Relaxed structures from a DFT study of an SnS-type monolayer of SnSe; at +2% strain along the armchair axis with the other axis held

They can include metastable forms, forms that only their symmetry keeps from distorting, and reference structures, such as a clean host or a free molecule. Many lattices were held, and may come from another functional.

A free-standing sheet (2 Se and 2 Sn atoms), relaxed in r2SCAN+rVV10:
4
Lattice="4.5709 0 0 0 4.1758 0 0 0 17" pbc="T T F"
Se 1.189 0 6.804
Sn 2.716 2.088 7.724
Sn 4.556 0 9.276
Se 1.511 2.088 10.196

A free-standing sheet (2 Se and 2 Sn atoms), relaxed in r2SCAN:
4
Lattice="4.7007 0 0 0 4.158 0 0 0 17" pbc="T T F"
Se 1.247 0 6.808
Sn 2.775 2.079 7.754
Sn 0.002 0 9.246
Se 1.53 2.079 10.192

A free-standing sheet (2 Se and 2 Sn atoms), relaxed in PBEsol:
4
Lattice="4.3211 0 0 0 4.2372 0 0 0 17" pbc="T T F"
Se 1.057 0 6.806
Sn 2.602 2.119 7.648
Sn 4.272 0 9.352
Se 1.495 2.119 10.194

A free-standing sheet (2 Se and 2 Sn atoms), relaxed in LDA:
4
Lattice="4.2813 0 0 0 4.1981 0 0 0 17" pbc="T T F"
Se 1.036 0 6.827
Sn 2.591 2.099 7.638
Sn 4.219 0 9.362
Se 1.493 2.099 10.173
